DFT results

Q: What does DFT-r2SCAN give for a Zn atom (bonded to 4 O at 1.87 to 2.12 Å) in amorphous InGaZnO$_{4}$ generated with a cooling rate of 270 K/ps (defect-free quenched configuration #6) (remark: such values missed their lab check; a learned potential made the glass; the sign means little, as η is near 1)?
A: The C_Q (e²qQ/h) of ⁶⁷Zn is -31.5 MHz and the electric-field-gradient (EFG) asymmetry η is 0.90.

Q: What does rev-vdW-DF2 give for cyclo[C(CH(CH3)2)CHCHC(CH3)(O)CHCH] adsorbed on Ru(10-11)?
A: The net QTAIM charge on the adsorbate is -0.90 e, the work function change upon adsorption at one adsorbate per 1.59 nm² is -0.76 eV and the upper end of the adsorbate's harmonic vibrational spectrum is 3019 cm⁻¹.

Task: estimate the r²SCAN+rVV10 result for the reaction O-H* + benzaldehyde → O-(benzaldehyde·H)* on methyl-functionalized amorphous SiO$_{2}$ (model of SiOCH) with 2.8 Si-CH$_{3}$/nm² and 1.4 OH/nm² (1.45 nm² supercell) (remark: this method missed its lab check on barriers; one patch of a glass that a learned potential made; the slab may have a lower form).
Answer: E$_{TS}$ relative to the separated reactants 0.72 eV

Q: What does CCSD(T)//ωB97X-D3(BJ) give for the gas-phase ion-pair formation e⁻ + SiF(OMe) → SiF⁺ + OCH3⁻ + e⁻ (remark: not checked against measurements)?
A: The thermochemical threshold at 0 K is 10.84 eV.

Q: What does RPBE//r²SCAN+rVV10 give for the reaction Hf* + 4 F* + 2 HNMe2(g) → Hf vacancy + HfF2(NMe2)2(g) + 2 HF(g) at a top Hf atom (originally bonded to 5 F and 1 O) on amorphous HfO$_{2}$ with 6.7 F/nm² (1.19 nm² surface cell) (remark: r2SCAN+rVV10 missed its lab check on which materials etch; one patch of a glass that a learned potential made; the surface is metastable, as it has a lower form)?
A: The energy of the overall reaction per atom removed is 3.95 eV.

Q: What does DLPNO-CCSD(T)/CBS//B3LYP-D4 plus ωB97M-V/SMD solvation give for the aqueous oxidation of the Si-H bond of Si(SiH3)(NH2)(OH)-H (a cluster model of silicon with nitrogen) by HO2⁻ (3 further explicit waters, etchant at 1 mol/L, an alternative to the lowest path found, multistep oxidation) (remark: this method missed its lab check; rough, as a constrained structure stands in for a saddle)?
A: The Gibbs free energy of activation ΔG‡ at 25 °C for the greatest climb from the reactants or any previously reached minimum is 56.8 kJ mol⁻¹.

Task: estimate the RPBE//rev-vdW-DF2 result for CH$_{3}$NH adsorbed on the Al-terminated Al$_{3}$Ta(110) surface (remark: the same calculation in rev-vdW-DF2 missed its lab check).
Answer: formation energy E$_{f}$ with respect to gaseous CH$_{4}$, NH$_{3}$ and H$_{2}$ 0.34 eV

Task: estimate the DFT-HSE06 result for antimony replacing copper (Sb$_{Cu}$) in Cu$_{2}$O in Pn-3m.
Answer: r$_{min}$(Sb–O), charge state q = -1 2.27 angstrom, Δr(Sb) from the lattice site, q = -1 0.14 angstrom, r$_{min}$(Sb–O), charge state q = -2 2.24 angstrom and Δr(Sb) from the lattice site, q = -2 0.45 angstrom

Q: What does HSE06 on r²SCAN geometries give for an O atom (bonded to 1 In and 2 Ga; 2.27 Å from the defect) at interstitial H (charge +1; as a hydroxyl; nearest metals Ga at 2.4 Å, Zn at 2.6 Å, Zn at 2.8 Å, Ga at 2.8 Å and In at 3.0 Å) in amorphous oxide with a metal composition of In:Ga:Zn = 1:1:2 (remark: such values missed their lab check; a learned potential made the glass)?
A: The ¹⁷O quadrupole coupling constant (C_Q) is 5.27 MHz.

Task: estimate the optB88-vdW//rev-vdW-DF2 result for EtCpH adsorbed on Si-terminated NiSi2(111) (EtCpH: 1-ethylcyclopentadiene) (remark: the same calculation in rev-vdW-DF2 missed its lab check on binding energies).
Answer: harmonic Gibbs free energy of adsorption at 10 Pa and 200 °C -0.04 eV, harmonic Gibbs free energy of adsorption at 10 Pa and 300 °C 0.25 eV and harmonic Gibbs free energy of adsorption at 10 Pa and 400 °C 0.55 eV

Task: estimate the scalar-relativistic PBE0 result for a neutral Sc atom interacting with a neutral Ga atom in vacuum (pair energy minus the sum of the isolated-atom energies, lowest state found) (remark: not checked against measurements).
Answer: energy relative to the separated atoms at R = 0.5 Å 1164.4 eV, energy relative to the separated atoms at R = 0.6 Å 621.4 eV, energy relative to the separated atoms at R = 0.7 Å 362.3 eV, energy relative to the separated atoms at R = 0.8 Å 226.6 eV, energy relative to the separated atoms at R = 0.9 Å 147.1 eV and energy relative to the separated atoms at R = 1 Å 96.76 eV

Q: What does HSE06 on r²SCAN+rVV10 geometries give for Ba-doped SrZrO$_{3}$ perovskite (2 Ba replacing Sr per 8 f.u.) (space group P21/m, single quasi-random configuration, relaxed stress-free cell) (remark: not checked against measurements)?
A: The calculated E$_{gap}$ is 5.15 eV.

Task: estimate the transition-state theory on optB88-vdW//r²SCAN+rVV10 (no better than guessing on published processes) result for the initial uptake of HfCl4 after the inhibitor thiophene (100 Pa; a layer with a one-molecule gap in each cell wherever it stays) on pair of bare Ru(0001) and, as its reference, amorphous HfO$_{2}$ with 6.7 OH/nm² (precursor partial pressure 10 Pa) (remark: r2SCAN+rVV10 missed its lab check on sticking probabilities; first steps on ideal surfaces, not a film's selectivity; one patch of a glass that a learned potential made; this approach missed its lab check on selectivity; uptake on HfO2 may be too high; uptake on Ru(0001) may be too high).
Answer: base-10 logarithm of the uptake rate on Ru(0001) relative to HfO$_{2}$ at 150 °C 0.0 and base-10 logarithm of the uptake rate on Ru(0001) relative to HfO$_{2}$ at 250 °C 0.0

Task: estimate the DFT-PBEsol result for the vacancy (V$_{Ta}$) in α-Ta (remark: this method missed its lab check).
Answer: diagonal component of the isotropic elastic dipole tensor, P$_{11}$ = P$_{22}$ = P$_{33}$ (positive for lattice expansion) -10.1 eV

Task: estimate the r²SCAN on r²SCAN+rVV10 geometries result for a surface O atom (bonded to H and 2 Al, and to Al of the adsorbate; donating 2 H bonds to O; level with the adsorbate-free surface's top heavy atom) beside intact adsorbed AlMe on hydroxylated α-Al$_{2}$O$_{3}$(0001) (15.3 bridging OH/nm²) (areal coverage of 0.73 per square nanometer) (remark: at best metastable, as a reacted form is lower; a bond of the surface opens).
Answer: Bader charge on O in the ground state -1.58 e and final-state Bader charge of O, including the core-hole charge -0.99 e

Q: What does r²SCAN on r²SCAN+rVV10 geometries give for a Ni atom (bonded to 4 C) of gaseous tetracarbonylnickel (Ni(CO)4) (molecule in vacuo)?
A: The Bader charge on Ni in the ground state is 0.51 e and the final-state Bader charge of Ni, including the core-hole charge is 0.61 e.